RuAl in Pm-3m, in compression along [100], other stresses relaxed; r2SCAN meta-GGA (remark: the structure may change to another form before the highest stress; past the first instability in r2SCAN); transverse strain (perpendicular to the load and to [010], at 19.5% compressive strain): 9.2 %; transverse strain (perpendicular to the load and to [010], at 20% compressive strain): 9.8 %; transverse strain (perpendicular to the load and to [010], at 22% compressive strain): 11.9 %; transverse strain (perpendicular to the load and to [010], at 24% compressive strain): 13.9 %; transverse strain (perpendicular to the load and to [010], at 26% compressive strain): 15.7 %; transverse strain (perpendicular to the load and to [010], at 28% compressive strain): 17.2 %
gallium arsenide in F-43m, no. 216, ordered alloy with P on 1 of 4 As sites, neutral Ga4As3P cell of symmetry P-43m, in tension along [111], other stresses relaxed; r2SCAN meta-GGA; transverse strain (perpendicular to the load and to [1-10], at 1% tensile strain): -0.2 %; transverse strain (perpendicular to the load and to [1-10], at 2.5% tensile strain): -0.4 %; transverse strain (perpendicular to the load and to [1-10], at 5% tensile strain): -0.8 %; transverse strain (perpendicular to the load and to [1-10], at 7.5% tensile strain): -1.0 %; transverse strain (perpendicular to the load and to [1-10], at 10% tensile strain): -1.2 %; transverse strain (perpendicular to the load and to [1-10], at 12.5% tensile strain): -1.3 %
GaN in P63mc, ordered alloy with Sc on 1 of 4 Ga sites, wurtzite structure, neutral Ga3ScN4 cell of symmetry P3m1, Sc fills whole (0001) planes, in tension along [0001], other stresses relaxed; r2SCAN meta-GGA; transverse strain (along [2-1-10], at 15% tensile strain): -1.9 %; transverse strain (along [2-1-10], at 16.2% tensile strain): -1.9 %; transverse strain (along [2-1-10], at 17.5% tensile strain): -1.8 %
cobalt disilicide in Fm-3m, no. 225, fluorite-type structure, in tension along [210], other stresses relaxed; r2SCAN meta-GGA; transverse strain (perpendicular to the load and to [001], at 1% tensile strain): -0.2 %; transverse strain (perpendicular to the load and to [001], at 2.5% tensile strain): -0.5 %; transverse strain (perpendicular to the load and to [001], at 5% tensile strain): -1.0 %; transverse strain (perpendicular to the load and to [001], at 7.5% tensile strain): -1.6 %; transverse strain (perpendicular to the load and to [001], at 10% tensile strain): -2.1 %
ruthenium in P6₃/mmc, no. 194, under a constant hydrostatic pressure of 8 GPa, in tension along [0001], other stresses relaxed, stress and strain counted from the hydrostatic state; r2SCAN meta-GGA (remark: past the first instability in r2SCAN); transverse strain (perpendicular to the load and to [2-1-10], at 25% tensile strain): -4.1 %
Si3N4 in P63/m, β-Si3N4-type structure, in compression along [2-1-10], other stresses relaxed; r2SCAN meta-GGA; transverse strain (along [0001], at 12% compressive strain): 2.2 %; transverse strain (along [0001], at 14% compressive strain): 2.8 %; transverse strain (along [0001], at 14.2% compressive strain): 2.8 %
aluminum nitride in P6₃mc, no. 186, wurtzite structure, under a constant hydrostatic pressure of 8 GPa, in tension along [2-1-10], other stresses relaxed, stress and strain counted from the hydrostatic state; r2SCAN meta-GGA; transverse strain (perpendicular to the load and to [0001], at 1% tensile strain): -0.3 %; transverse strain (perpendicular to the load and to [0001], at 2.5% tensile strain): -0.8 %; transverse strain (perpendicular to the load and to [0001], at 5% tensile strain): -1.7 %; transverse strain (perpendicular to the load and to [0001], at 7.5% tensile strain): -2.6 %; transverse strain (perpendicular to the load and to [0001], at 10% tensile strain): -3.6 %; transverse strain (perpendicular to the load and to [0001], at 12.5% tensile strain): -4.7 %
barium titanate in P4mm, no. 99, tetragonal perovskite structure, in tension along [110], other stresses relaxed; r2SCAN meta-GGA (remark: in r2SCAN the structure is unstable, or nearly so, even before it's strained); transverse strain (along [001], at 1% tensile strain): -0.7 %; transverse strain (along [001], at 2.5% tensile strain): -1.5 %; transverse strain (along [001], at 5% tensile strain): -2.9 %; transverse strain (along [001], at 7.5% tensile strain): -3.8 %; transverse strain (along [001], at 10% tensile strain): -4.8 %; transverse strain (along [001], at 12.5% tensile strain): -5.6 %
Si in Fd-3m, ordered alloy with Sb on 1 of 16 Si sites, neutral Si15Sb cell of symmetry F-43m, in tension along [111], other stresses relaxed; r2SCAN meta-GGA; transverse strain (perpendicular to the load and to [1-10], at 1% tensile strain): -0.2 %; transverse strain (perpendicular to the load and to [1-10], at 2.5% tensile strain): -0.6 %; transverse strain (perpendicular to the load and to [1-10], at 5% tensile strain): -1.1 %; transverse strain (perpendicular to the load and to [1-10], at 7.5% tensile strain): -1.4 %; transverse strain (perpendicular to the load and to [1-10], at 10% tensile strain): -1.6 %; transverse strain (perpendicular to the load and to [1-10], at 12.5% tensile strain): -1.8 %
Ir in Fm-3m, under a constant hydrostatic tension of 2 GPa, in tension along [100], other stresses relaxed, stress and strain counted from the hydrostatic state; r2SCAN meta-GGA; transverse strain (along [010], at 1% tensile strain): -0.3 %; transverse strain (along [010], at 2.5% tensile strain): -0.6 %; transverse strain (along [010], at 5% tensile strain): -1.2 %; transverse strain (along [010], at 7.5% tensile strain): -1.8 %; transverse strain (along [010], at 10% tensile strain): -2.3 %
TiN in Fm-3m, in compression along [100], other stresses relaxed; r2SCAN meta-GGA (remark: past the first instability in r2SCAN); transverse strain (along [010], at 26% compressive strain): 9.1 %; transverse strain (along [010], at 28% compressive strain): 11.2 %; transverse strain (along [010], at 30% compressive strain): 14.5 %
indium phosphide in F-43m, no. 216, under a constant hydrostatic pressure of 4 GPa, in tension along [111], other stresses relaxed, stress and strain counted from the hydrostatic state; r2SCAN meta-GGA (remark: past the first instability in r2SCAN); transverse strain (perpendicular to the load and to [1-10], at 17.5% tensile strain): -3.1 %; transverse strain (perpendicular to the load and to [1-10], at 20% tensile strain): -3.1 %; transverse strain (perpendicular to the load and to [1-10], at 22.5% tensile strain): -3.0 %
AuAl2 in Fm-3m, fluorite-type structure, in tension along [110], other stresses relaxed; r2SCAN meta-GGA; transverse strain (along [001], at 1% tensile strain): -0.6 %; transverse strain (along [001], at 2.5% tensile strain): -1.3 %; transverse strain (along [001], at 5% tensile strain): -2.3 %; transverse strain (along [001], at 7.5% tensile strain): -3.1 %; transverse strain (along [001], at 10% tensile strain): -3.9 %; transverse strain (along [001], at 12.5% tensile strain): -4.5 %
Cu in Fm-3m, in compression along [110], other stresses relaxed; r2SCAN meta-GGA (remark: past the first instability in r2SCAN); transverse strain (along [001], at 8% compressive strain): 5.8 %; transverse strain (along [001], at 10% compressive strain): 7.3 %; transverse strain (along [001], at 12% compressive strain): 8.4 %; transverse strain (along [001], at 14% compressive strain): 9.7 %; transverse strain (along [001], at 16% compressive strain): 10.6 %; transverse strain (along [001], at 18% compressive strain): 12.0 %
Ge in Fd-3m, in compression along [111], other stresses relaxed; r2SCAN meta-GGA; transverse strain (along [1-10], at 20% compressive strain): 6.6 %
carbon in Fd-3m, no. 227, under a constant hydrostatic tension of 2 GPa, in tension along [100], other stresses relaxed, stress and strain counted from the hydrostatic state; r2SCAN meta-GGA; transverse strain (perpendicular to the load and to [010], at 15% tensile strain): -0.3 %; transverse strain (perpendicular to the load and to [010], at 17.5% tensile strain): 0.0 %; transverse strain (perpendicular to the load and to [010], at 20% tensile strain): 0.2 %; transverse strain (perpendicular to the load and to [010], at 22.5% tensile strain): 0.5 %; transverse strain (perpendicular to the load and to [010], at 25% tensile strain): 0.8 %; transverse strain (perpendicular to the load and to [010], at 27.5% tensile strain): 1.2 %
W in Im-3m, in tension along [100], other stresses relaxed; r2SCAN meta-GGA; transverse strain (along [010], at 15% tensile strain): -4.4 %; transverse strain (along [010], at 17.5% tensile strain): -5.3 %; transverse strain (along [010], at 20% tensile strain): -6.3 %
cobalt in P6₃/mmc, no. 194, under a constant hydrostatic tension of 2 GPa, in tension along [2-1-10], other stresses relaxed, stress and strain counted from the hydrostatic state; GGA-PBEsol; transverse strain (perpendicular to the load and to [0001], at 10% tensile strain): -4.6 %
germanium telluride in R3m, no. 160, polar rhombohedral structure, in tension along [0001], other stresses relaxed; r2SCAN meta-GGA; transverse strain (along [2-1-10], at 1% tensile strain): -0.2 %; transverse strain (along [2-1-10], at 2.5% tensile strain): -0.4 %; transverse strain (along [2-1-10], at 5% tensile strain): -0.7 %; transverse strain (along [2-1-10], at 6.2% tensile strain): -0.9 %; transverse strain (along [2-1-10], at 6.9% tensile strain): -1.0 %; transverse strain (along [2-1-10], at 7.5% tensile strain): -1.1 %
indium in I4/mmm, no. 139, body-centred tetragonal structure, in tension along [001], other stresses relaxed; r2SCAN meta-GGA (remark: in r2SCAN the structure is unstable, or nearly so, even before it's strained); transverse strain (perpendicular to the load and to [100], at 30% tensile strain): -6.4 %; transverse strain (perpendicular to the load and to [100], at 32.5% tensile strain): -6.5 %; transverse strain (perpendicular to the load and to [100], at 35% tensile strain): -6.7 %; transverse strain (perpendicular to the load and to [100], at 37.5% tensile strain): -6.8 %; transverse strain (perpendicular to the load and to [100], at 40% tensile strain): -6.9 %; transverse strain (perpendicular to the load and to [100], at 42.5% tensile strain): -7.0 %
TaN in P-6m2, WC-type structure, in compression along [10-10], other stresses relaxed; r2SCAN meta-GGA; transverse strain (along [-12-10], at 0.8% compressive strain): 0.2 %; transverse strain (along [-12-10], at 2% compressive strain): 0.6 %; transverse strain (along [-12-10], at 4% compressive strain): 1.2 %; transverse strain (along [-12-10], at 6% compressive strain): 1.9 %; transverse strain (along [-12-10], at 8% compressive strain): 2.7 %; transverse strain (along [-12-10], at 10% compressive strain): 3.7 %
platinum dialuminide in Fm-3m, no. 225, fluorite-type structure, in tension along [100], other stresses relaxed; r2SCAN meta-GGA (remark: past the first instability in r2SCAN); transverse strain (perpendicular to the load and to [010], at 55% tensile strain): -12.4 %; transverse strain (perpendicular to the load and to [010], at 57.5% tensile strain): -12.6 %; transverse strain (perpendicular to the load and to [010], at 60% tensile strain): -12.9 %; transverse strain (perpendicular to the load and to [010], at 62.5% tensile strain): -13.1 %
molybdenum disilicide in I4/mmm, no. 139, C11b structure, under a constant hydrostatic tension of 2 GPa, in tension along [001], other stresses relaxed, stress and strain counted from the hydrostatic state; r2SCAN meta-GGA (remark: past the first instability in r2SCAN); transverse strain (along [100], at 10% tensile strain): -1.5 %; transverse strain (along [100], at 12.5% tensile strain): -1.8 %; transverse strain (along [100], at 15% tensile strain): -2.1 %; transverse strain (along [100], at 17.5% tensile strain): -2.4 %; transverse strain (along [100], at 20% tensile strain): -2.6 %; transverse strain (along [100], at 22.5% tensile strain): -2.7 %
aluminum in Fm-3m, no. 225, under a constant hydrostatic tension of 2 GPa, in tension along [111], other stresses relaxed, stress and strain counted from the hydrostatic state; r2SCAN meta-GGA (remark: past the first instability in r2SCAN); transverse strain (along [1-10], at 17.5% tensile strain): -2.7 %; transverse strain (along [1-10], at 20% tensile strain): -2.9 %; transverse strain (along [1-10], at 22.5% tensile strain): -3.1 %; transverse strain (along [1-10], at 25% tensile strain): -3.2 %; transverse strain (along [1-10], at 27.5% tensile strain): -3.3 %
CdTe in F-43m, in tension along [100], other stresses relaxed; r2SCAN meta-GGA; transverse strain (along [010], at 30% tensile strain): -8.7 %
lithium niobate in R3c, no. 161, LiNbO3-type structure, in compression along [0001], other stresses relaxed; r2SCAN meta-GGA; transverse strain (along [2-1-10], at 0.8% compressive strain): 0.2 %; transverse strain (along [2-1-10], at 2% compressive strain): 0.5 %; transverse strain (along [2-1-10], at 4% compressive strain): 1.1 %; transverse strain (along [2-1-10], at 6% compressive strain): 1.6 %; transverse strain (along [2-1-10], at 8% compressive strain): 2.3 %; transverse strain (along [2-1-10], at 10% compressive strain): 2.9 %
gallium oxide in C2/m, no. 12, β-gallia-type structure, axes b < c < a, β = 104°, in tension along [010], other stresses relaxed; r2SCAN meta-GGA; transverse strain (along [100], at 1% tensile strain): -0.5 %; transverse strain (along [100], at 2.5% tensile strain): -1.3 %; transverse strain (along [100], at 5% tensile strain): -2.6 %; transverse strain (along [100], at 7.5% tensile strain): -3.9 %
hafnium oxide in P2₁/c, no. 14, baddeleyite structure, axes a < b < c, β = 100°, in tension along [100], other stresses relaxed; r2SCAN meta-GGA; transverse strain (perpendicular to the load and to [010], at 11.2% tensile strain): -2.4 %; transverse strain (perpendicular to the load and to [010], at 11.6% tensile strain): -2.4 %
rhodium in Fm-3m, no. 225, in tension along [111], other stresses relaxed; r2SCAN meta-GGA (remark: run without spin, though a magnetic state lies lower at the highest stress); transverse strain (along [1-10], at 1% tensile strain): -0.2 %; transverse strain (along [1-10], at 2.5% tensile strain): -0.5 %; transverse strain (along [1-10], at 5% tensile strain): -0.9 %; transverse strain (along [1-10], at 7.5% tensile strain): -1.3 %
ZrN in Fm-3m, in tension along [100], other stresses relaxed; r2SCAN meta-GGA; transverse strain (perpendicular to the load and to [010], at 1% tensile strain): -0.2 %; transverse strain (perpendicular to the load and to [010], at 2.5% tensile strain): -0.4 %; transverse strain (perpendicular to the load and to [010], at 5% tensile strain): -0.8 %; transverse strain (perpendicular to the load and to [010], at 7.5% tensile strain): -1.1 %
titanium in P6₃/mmc, no. 194, in tension along [2-1-10], other stresses relaxed; r2SCAN meta-GGA (remark: in r2SCAN the structure is unstable, or nearly so, even before it's strained); transverse strain (perpendicular to the load and to [0001], at 1% tensile strain): -0.4 %; transverse strain (perpendicular to the load and to [0001], at 2.5% tensile strain): -0.9 %; transverse strain (perpendicular to the load and to [0001], at 5% tensile strain): -1.9 %; transverse strain (perpendicular to the load and to [0001], at 6.2% tensile strain): -2.4 %; transverse strain (perpendicular to the load and to [0001], at 7.5% tensile strain): -2.8 %
strontium titanate in Pm-3m, no. 221, cubic perovskite structure, in tension along [111], other stresses relaxed; r2SCAN meta-GGA (remark: in r2SCAN the structure is unstable, or nearly so, even before it's strained; run without spin, though a magnetic state lies lower at the highest stress); transverse strain (along [1-10], at 30% tensile strain): -4.4 %; transverse strain (along [1-10], at 32.5% tensile strain): -4.6 %; transverse strain (along [1-10], at 35% tensile strain): -4.7 %; transverse strain (along [1-10], at 37.5% tensile strain): -4.9 %; transverse strain (along [1-10], at 40% tensile strain): -5.0 %; transverse strain (along [1-10], at 42.5% tensile strain): -5.1 %